r²SCAN run on Th3Ir2ZnGa3 [P-62m], no spin finished: volumetric mass density = 11.90 g/cc, energy of cohesion = 5.47 eV per atom, N(E_F) = 0.373 per eV per atom
r²SCAN run on MgBe2H6 [C2/c] finished: volumetric mass density = 1.03 g/cc, formation energy with respect to competing phases = 17 meV atom⁻¹, energy of cohesion = 2.72 eV per atom
r²SCAN run on orthorhombic tin monoselenide [Pnma] finished: volumetric mass density = 5.79 g/cc, energy of cohesion = 3.33 eV per atom [measured: density = 6.179 g/cm³, cohesive energy = 619 kJ/mol (heats of formation)]
r2SCAN+rVV10 run on niobium oxytrifluoride [Cmcm] finished: volumetric mass density = 4.30 g/cc, formation energy with respect to competing phases = -42 meV atom⁻¹, energy of cohesion = 5.75 eV per atom